compound  space group  case  functional  remark  result
YAgSe2  C2/m  -  DFT (PBEsol)  without LO-TO splitting  highest phonon wavenumber at q = 0 (without LO–TO splitting) 202 1/cm
NiSbSe  Pmn21  -  DFT (PBEsol)  -  bulk modulus B0 104 GPa
Ca3Al2Te6  R3  -3% biaxial strain in the (0001) plane, other dimensions held  DFT (PBEsol)  doubtful  average high-frequency dielectric constant 7.581; mean long-wavelength refractive index 2.753
Y2SiS  R-3m  -  WC  -  enthalpy of formation -1.48 eV per atom
In2BNAs2  Cm  in the In2BNP2 lattice  r2SCAN meta-GGA  -  lowest zone-center optical phonon frequency (negative if imaginary) 45.48 1/cm
TiMoGe2Si2  Amm2  uniaxial strain ∥ [001]: +1%  HSE06 hybrid DFT  -  density of states within about 0.2 eV of the Fermi energy 0.330 states/eV per atom; strain energy per atom 1.387 meV atom⁻¹; uniaxial stress σ (positive in tension) 3.137 GPa
InGaAl2P4  P-42m  uniaxial strain ∥ [001]: +2.4%  PET-OMAD-S (machine-learned potential)  -  average volume per atom 21.7 Å3/atom
ordered Hf0.25Zr1.75Si  Amm2  -  r2SCAN meta-GGA  -  volumetric mass density 6.665 g/cm^3; ⟨dNN⟩ 2.759 Å; a 5.274 Å; unit-cell edge length b 9.359 Å; unit cell dimension c 9.381 Å; avg. distance from Hf to its 15 NNs 3.206 Å